Computed values

MgZn3S2Se2 [P3m1], Al substituting for Zn (site 4 of 6), 1 in 18 by PBEsol => calculated largest gap near EF 1.094 eV, calculated HOMO-LUMO gap 0.000 eV